Simulation summary

Crystal & Case & Method & Remark & Infrared intensity (per cell, field normal to the surface) [km/mol] \\
\hline
bare Cu(111) surface & band of the C-H stretch of CH bonded to two C (one mode per cell) at the reacting site after the step RuCp2 → Ru(C5H5)* + C5H5*, supercell cross-section 0.9 nm² & rev-vdW-DF2 & not checked against measurements; the product may have lower forms & 0.0 \\